Q: What does RPBE on r2SCAN+rVV10 geometries give for a shorted metal-ferroelectric-metal structure of Pca2_1 Hf$_{0.5}$Zr$_{0.5}$O$_{2}$(001) with Ti-terminated TiN(111) as top and bottom electrodes (8 cation planes thick, ordered alloy, rock-salt TiN strained to fit the film, abrupt single-domain model, polarization counted from cubic fluorite, with Y in place of all the outermost cations and 1/2 O removed for each outermost cation at its top interface, polarized toward the top interface) (remark: not checked against measurements; the reference film became distorted at an interface)?
A: The shift of the top interface's electron barrier from the stoichiometric interface's is 0.15 eV.

Q: What does LC-ωPBE-D3(BJ)/SMD//B3LYP-D4 give for the aqueous oxidation of the Si-Si bond of SiH2(SiH3)-SiH3 (a cluster model of silicon) by H2O2 with H3O⁺ (3 further explicit waters, etchant at 1 mol/L, its parts already together, one-step oxidation) (remark: this method missed its lab check; the change with temperature is unreliable)?
A: The log10 of the Eyring rate per bond in s⁻¹ (80 °C, 1 mol/L of preassociated etchant) is -10.0.

Q: What does r2SCAN meta-GGA give for Pca2₁ ZrO$_{2}$ with 6.25% Sc on cation sites and 3.12% H on anion sites (stress-free, one Zr$_{30}$Sc$_{2}$O$_{62}$H$_{2}$ SQS, monodomain, 1 = long axis, 3 = polarization direction with fluorite as the nonpolar reference) (remark: not checked against measurements)?
A: The elastic constant C11 is 348 GPa, the elastic constant C22 is 376 GPa, the elastic constant C33 is 376 GPa, the elastic constant C23 is 124 GPa, the elastic constant C13 is 101 GPa and the elastic constant C12 is 132 GPa.

Task: estimate the DFT (PBEsol) result for polar Pca2₁ ZrO$_{2}$ with cation-site fractions of 9.38% Y and 9.38% V (no applied stress, one quasirandom Zr$_{26}$Y$_{3}$V$_{3}$O$_{64}$ supercell, single-domain homogeneous reversal by way of the T phase (P4_2/nmc)) (remark: not checked against measurements; the polar phase is strongly distorted).
Answer: switching barrier 20.2 meV per formula unit, energy of the reversed state relative to the start, with the dopants left in place 9.6 meV per formula unit and spontaneous polarization (half the charge switched along c) 39.5 μC/cm²

Task: estimate the HSE06 on r2SCAN geometries result for an In atom (bonded to 6 O; 3.81 Å from the defect) at an O vacancy with one H 4.6 Å away (charge -1; as H on metal; the missing O was bonded to 3 In and 1 Zn; the metals nearest to the vacant site are In at 1.7 Å, In at 2.3 Å, In at 2.5 Å, In at 2.5 Å and Zn at 3.5 Å) in amorphous In-Zn-O with In:Zn = 1:1 (remark: such values missed their lab check, which had only other elements; a learned potential made the glass; it may ionize in a larger cell; metals trap two of the electrons, and in HSE06 such forms are almost never as stable as charge +1).
Answer: quadrupole coupling C_Q of ¹¹⁵In 240 MHz

Q: What does r2SCAN+rVV10//rev-vdW-DF2 give for the reaction Al(CH3)2* + NiCl2* → Al(CH3)2Cl* + NiCl* on Al-terminated Ni2Al3(10-11) (remark: the same calculation in rev-vdW-DF2 missed its lab check; the saddle is only one stage's, and another may be higher; DFT didn't follow the whole path)?
A: The activation barrier from the separately adsorbed reactants is 0.22 eV.

Task: estimate the PBE0-D3(BJ)//ωB97X-D3(BJ) result for the gas-phase ligand exchange Ti(CH3)2Cp2 + SiH2Cl2 → Ti(CH3)Cp2Cl + SiH2ClCH3 (remark: not checked against measurements).
Answer: reaction enthalpy at 298 K -102.9 kJ/mol

Q: What does ωB97X-D3(BJ) give for the transition state of the gas-phase abstraction Ru(acac)3 + H → Ru(CH3C(O)CHC(CH2)O)(acac)2 + H2 (triplet path; acac: acetylacetonate)?
A: The C-H distance (breaking bond) is 1.31 Å, the C-H Mayer bond order (breaking bond) is 0.52, the H-H distance (forming bond) is 0.97 Å and the H-H Mayer bond order (forming bond) is 0.47.

Task: estimate the DD-r2SCAN result for a gallium interstitial adjacent to an arsenic atom occupying a nitrogen lattice site in gallium nitride (minimum-energy configuration at every charge state) (remark: not checked against measurements).
Answer: relaxation volume (charge +3, Fermi level at the valence band top) 30.8 Å³, relaxation volume (charge +3, Fermi level at the conduction band bottom) 48.9 Å³, slope of the formation energy with tensile biaxial strain in the (001) plane (charge +3, Fermi level at the valence band top) -677 meV/%, slope of the formation energy with tensile strain under uniaxial stress along [100] (charge +3, Fermi level at the valence band top, minimum over orientations) -239 meV/% and slope of the formation energy with tensile strain under uniaxial stress along [100] (charge +3, Fermi level at the valence band top, maximum over orientations) -222 meV/%

Q: What does PBEsol on HSE06 geometries give for a germanium vacancy adjacent to a substitutional carbon atom in germanium (at the measured lattice, charge -3, spin 1/2, about Cs symmetry, nucleus: Ge with 4 Ge at 2.45 to 2.46 Å, 5.8 Å from the atom with the most spin, mean of 2 alike) (remark: the isotropic part lacks core polarization)?
A: The isotropic ⁷³Ge hyperfine coupling a is -2.59 MHz and the axial ⁷³Ge hyperfine coupling b (A∥ = a + 2b) is -0.89 MHz.

Q: What does B3LYP-D4/C-PCM with 12 explicit outer waters give for [Mg(C$_{2}$HO$_{4}$)(H$_{2}$O)$_{4}$]⁺ dissolved in water (octahedral, singlet, ligand bound by 2 carboxyl O, protonated at carboxyl O; ligand, in any protonation state: oxalate)?
A: The mean bond length from Mg to the ligand's carboxyl O is 2.118 Å, the mean bond length from Mg to water is 2.078 Å, the number of hydrogen bonds donated to the outer waters is 8 and the number of hydrogen bonds accepted from the outer waters is 4.

Task: estimate the r2SCAN meta-GGA result for an O atom (bonded to 1 In and 2 Ga; 2.53 Å from the defect) at interstitial H (charge -1; as H on metal; nearest metals Zn at 1.7 Å, Ga at 1.8 Å, In at 2.6 Å, Ga at 3.0 Å and Zn at 3.0 Å) in amorphous phase of In-Ga-Zn-O with 2:1:3 cation stoichiometry (remark: not checked against measurements; a learned potential made the glass; usually not the lowest form at this charge; without the cell's charged background, about 0.2 eV higher per unit of positive charge; with the core hole its sign may differ).
Answer: initial-state O 1s binding-energy shift (relative to its element's mean in the defect-free film) -0.26 eV and initial-state O 1s binding-energy shift (relative to the same atom without the defect) -0.32 eV

Q: What does G0W0@ωB97X-D3(BJ)//ωB97X-D3(BJ) give for gaseous GeClI2 (name: chlorodiiodogermyl radical) (remark: not checked against measurements)?
A: The binding energy of occupied level 13 (counted from the highest, with levels of like energy grouped) is 16.6 eV, the binding energy of occupied level 14 (counted from the highest, with levels of like energy grouped) is 17.1 eV, the binding energy of occupied level 15 (counted from the highest, with levels of like energy grouped) is 21.4 eV, the binding energy of occupied level 16 (counted from the highest, with levels of like energy grouped) is 22.0 eV and the binding energy of occupied level 17 (counted from the highest, with levels of like energy grouped) is 25.3 eV.

Q: What does LAK ΔSCF on r2SCAN geometries give for an O atom (neighbours Ga at 1.81 Å (which has 4 O), Zn at 1.88 Å (4 O), In at 2.10 Å (5 O); 3.72 Å from the defect) at an O vacancy with one H 3.6 Å away (charge -1; as H on metal; the missing O was bonded to 2 In and 1 Zn; the metals nearest to the vacant site are Zn at 1.4 Å, Ga at 1.5 Å, In at 2.4 Å, Zn at 2.9 Å and Zn at 3.5 Å) in amorphous InGaZnO4 (cooled at 3 K/ps) (remark: not checked against measurements; a learned potential made the glass; metals trap two of the electrons, and in HSE06 such forms are almost never as stable as charge +1; without the cell's charged background, about 0.2 eV higher per unit of positive charge)?
A: The core-level O 1s binding-energy shift (relative to its element's mean in the defect-free film) is -0.58 eV.

Q: What does harmonic transition-state theory on r2SCAN+rVV10//rev-vdW-DF2 give for the dissociation of adsorbed MoBr$_{4}$ into adsorbed MoBr$_{3}$ and Br on Zn-precovered Mo(110) (14.3 Zn atoms per nm²) (1.12 nm² of surface per periodic cell) (remark: the same calculation in rev-vdW-DF2 missed its lab check on clean surfaces' barriers; may be too fast, as any rise to the separated fragments isn't counted)?
A: The log10 of the forward rate constant in s⁻¹ (200 °C) is 4.2, the log10 of the forward rate constant in s⁻¹ (300 °C) is 5.8, the log10 of the forward rate constant in s⁻¹ (400 °C) is 6.9 and the log10 of the reaction probability per collision from the gas (300 °C) is 0.0.

Task: estimate the r2SCAN on r2SCAN+rVV10 geometries result for a C atom (in C9H21O3Ti; bonded to H, O and 2 C; one of 3 alike) of the adsorbed product of the step O-H* + Ti(OiPr)4 → O-Ti(OiPr)3* + iPrOH on hydroxylated hexagonal (wurtzite) ZnO(10$\bar{1}$0) with terminal OH at 3.0, bridging OH at 3.0 and H$_{2}$O at 3.0 per nm² (surface coverage 0.75 nm⁻²) (remark: the product may have lower forms).
Answer: Bader charge of C (ground state) 0.54 e, Bader charge of C (with the core hole, counting its charge) -0.54 e, adsorbate's gain of Bader electrons with the core hole (which overstates the charge transfer) 0.12 and range of the initial-state C 1s shifts over the like atoms (highest less lowest) 0.29 eV

Q: What does RPBE on r2SCAN geometries give for Ir$_{\mathrm{i}}$ migration in titanium in P6$_{3}$/mmc (remark: not checked against measurements; activation energies built on it missed their lab check)?
A: The migration barrier (in all three dimensions) is 0.24 eV.

Task: estimate the RPBE on rescaled r2SCAN geometries result for interstitial S in TiSi in Pnma (most stable site, S next to 4 Ti and 4 Si, S taken from H2S with release of H2) (remark: not checked against measurements).
Answer: solution energy (without zero-point energy) 3.21 eV and solution energy (with zero-point energy from r2SCAN) 3.15 eV

Q: What does PBEsol on HSE06 geometries give for a magnesium atom occupying a boron lattice site in boron nitride in F$\bar{4}$3m (charge +1, spin 1, about C3v symmetry, nucleus: B with 4 N at 1.55 to 1.57 Å, 2.76 Å from the atom with the most spin, mean of 6 alike) (remark: probably depends on the cell's size)?
A: The isotropic ¹¹B hyperfine coupling a is -1.37 MHz, the axial ¹¹B hyperfine coupling b (A∥ = a + 2b) is 0.17 MHz, the quadrupole coupling eQVzz/h of ¹¹B is -0.07 MHz and the net spin on the atom (in its Voronoi cell) is -0.001 electrons.

Q: What does r2SCAN+rVV10 give for single Sc atom on freestanding monolayer 1H-MoTe$_{2}$ with a V_Mo defect (at its energetically most favourable site)?
A: The distance from the sheet's mid-plane is 0.00 Å, the Bader charge of Sc is 1.55 e, the Hirshfeld moment of Sc is 0.15 μB, the net spin moment is 3 μB and the shortest Sc-Te distance is 2.84 Å.

Task: estimate the DFT (PBEsol) result for Ru at the coincidence interface of Ir(111) with N-terminated wurtzite AlN(000-1) (one solute atom per 0.77 nm², matched at 4:3 surface cells, rotated by 30°, AlN strained by 1% and 1%) (remark: the same calculation in r2SCAN missed its lab check; an idealized interface, with no sites tried inside the AlN; the fracture surfaces are metastable).
Answer: Rice-Wang change in the work of separation per solute atom (negative if embrittling) (solute on the Ir fracture surface) -0.04 eV

Q: What does r2SCAN+rVV10 give for antipolar orthorhombic (Pbca) Hf0.75Zr0.25O2 with Ti on 3.12% of the cation sites (stress-free, one quasi-random Hf23Zr8TiO64 cell)?
A: The effective coordination number of Ti is 6.4, the mean bond length of Ti is 2.043 Å, the effective coordination number of Hf is 6.9, the mean bond length of Hf is 2.134 Å, the effective coordination number of Zr is 6.8 and the mean bond length of Zr is 2.146 Å.

Q: What does ωB97M-V//r2SCAN+rVV10 give for the etch step *TiCl2 + HCl(g) → *TiCl2-Cl + H (on 1 O), where Cl is shared with Ti (HCl splitting its H-Cl bond) on Cl-terminated rutile TiO$_{2}$(110) with terminal and bridging chlorine coverages of 2.6 and 2.6 nm⁻², respectively (site containing one Ti center with initial ligands O (1.83, 1.84, 1.96, 2.01 Å) and Cl (2.47, 2.50 Å), 1.15 nm² slab cell) (remark: not checked against measurements; includes the strain of a crowded layer; other bonds change too; sensitive to the slab's thickness; the product isn't quite the equation's)?
A: The reaction energy (from the separated reactants to the product) is -0.22 eV.

Task: estimate the binary-encounter-Bethe (BEB) theory on G0W0 levels//ωB97X-D3(BJ) result for gaseous TaF4(OH) (name: tetrafluoro(hydroxo)tantalum) (remark: not checked against measurements).
Answer: peak total electron-impact ionization cross section 10.3 Å² and electron energy at the peak of the ionization cross section 112 eV

Task: estimate the transition-state theory on HSE06-D3(BJ)//r2SCAN+rVV10 result for the reaction O-Cu(dmap)* + H2 → O-CuH* + Hdmap (co-reactant's ligand exchange; following O-H* + Cu(dmap)2 → O-Cu(dmap)* + Hdmap; the grafted Cu is bonded to one O and one OH of the surface; dmap = 1-dimethylamino-2-propoxo) on low-cristobalite SiO$_{2}$(101) with 4.9 single silanol groups per square nanometre (cell cross-section 1.63 nm² parallel to the surface) (remark: r2SCAN+rVV10 missed its lab check on barriers; the products lie above the transition state; the reference surface relaxed to a lower form).
Answer: log10 of the rate of crossing the barrier in s⁻¹ (from the gas at 1 Torr, per free site, 100 °C) -11.0, log10 of the rate of crossing the barrier in s⁻¹ (from the gas at 1 Torr, per free site, 200 °C) -7.8, log10 of the rate of crossing the barrier in s⁻¹ (from the gas at 1 Torr, per free site, 300 °C) -5.7 and log10 of the rate of crossing the barrier in s⁻¹ (from the gas at 1 Torr, per free site, 400 °C) -4.3

Task: estimate the rev-vdW-DF2 result for Si$_{3}$H$_{8}$(ads) → SiH$_{3}$SiHSiH$_{3}$(ads) + H(ads) over Cl-precovered (7.2 per nm²) Ru/Si-terminated RuSi(110) of the CsCl type (0.97 nm² of surface per periodic cell) (remark: this method missed its lab check on clean surfaces' barriers; the barrier may be too high, as the path starts above the reactants' lowest state; the surface itself rearranges; any barrier to entering the layer is left out).
Answer: energy of the transition state relative to the gas-phase reactant -1.24 eV

Task: estimate the HISS result for H_i near the Si$_{3}$N$_{4}$/GaN interfaces (polar faces of GaN) (Ga-face (0001) GaN/amorphous Si$_{3}$N$_{4}$ interface 1, 2.7 Å on the a-Si$_{3}$N$_{4}$ side, bonded to 1 N in charge state +2, to 1 Si in charge state -1) (remark: one site in one model; the defect moves or rebonds away from this site; the H stays a proton, with its electrons on the stack's own atoms; the same calculation in HSE06 missed its lab check).
Answer: effective correlation energy U (charge +1) 3.18 eV

Q: What does HSE06 hybrid DFT give for a gallium atom occupying an aluminum lattice site adjacent to a chlorine atom occupying an oxygen lattice site in α-alumina in R$\bar{3}$c (minimum-energy configuration at every charge state) (remark: not checked against measurements)?
A: The transition level above the valence band top at a hydrostatic volume change of -1.5% (+1/-1) is 6.779 eV, the transition level above the valence band top at a hydrostatic volume change of +1.5% (+1/-1) is 6.522 eV, the transition level above the valence band top at -2% biaxial strain in the (001) plane (+1/-1) is 6.966 eV, the transition level above the valence band top at +2% biaxial strain in the (001) plane (+1/-1) is 6.126 eV, the transition level above the valence band top at -1% strain under uniaxial stress along [100] in the most favourable orientation (+1/-1) is 6.690 eV and the transition level above the valence band top at +1% strain under uniaxial stress along [100] in the most favourable orientation (+1/-1) is 6.549 eV.

Task: estimate the DD-PBE0 on HSE06 geometries result for a zinc atom occupying an aluminum lattice site adjacent to a zinc atom occupying an aluminum lattice site in aluminum nitride (charge 0, spin 1, about Cs symmetry, nucleus: Zn with 4 N at 1.97 to 2.20 Å, part of the defect, 2.2 Å from the atom with the most spin) (remark: sensitive to the k-mesh; the isotropic part lacks core polarization).
Answer: isotropic ⁶⁷Zn hyperfine coupling a -25.4 MHz and axial ⁶⁷Zn hyperfine coupling b (A∥ = a + 2b) 4.53 MHz

Task: estimate the result of a mean-field microkinetic model on RPBE//rev-vdW-DF2 (worse than guessing on published processes) for thermal-mode ALD of MoSi$_{2}$, step 1 MoF$_{6}$, step 2 SiH$_{4}$, step 3 H$_{2}$, on the Si-terminated tetragonal MoSi$_{2}$(112) growth surface (doses: 10 Pa for 2 s then 100 Pa for 10 s then 100 Pa for 10 s, with 5 s purges) (remark: this model missed its lab check; some by-products' volatility is assumed; saturation is unsure, as dense layers rebuild the surface; no growth of MoSi2; that may be false, as this functional puts deposition too far uphill).
Answer: net Mo growth per cycle (200 °C) 0.00 atoms/nm² and net Si growth per cycle (200 °C) 0.00 atoms/nm²

Q: What does r2SCAN meta-GGA give for a tungsten atom occupying an aluminum lattice site in ordered Ga$_{0.75}$Al$_{0.25}$P in P$\bar{4}$3m (alloy with ordered site occupancies) (remark: the spin is unsure)?
A: The unpaired electrons (charge +1) is 2, the unpaired electrons (charge 0) is 1, the unpaired electrons (charge -1) is 0.0, the local moment on the W atom (charge +1, in its PAW sphere) is 1.47 μB and the local moment on the W atom (charge 0, in its PAW sphere) is 0.75 μB.

Q: What does DD-PBE0 on r2SCAN geometries give for an excess Mo atom in non-crystalline CaMgSi$_{2}$O$_{6}$ (charge state +4, E$_{F}$ at midgap, averaged over the lowest-energy site of each cell) (remark: not checked against measurements; a learned potential made the glass)?
A: The solution energy (against a free Mo atom) is -4.22 eV.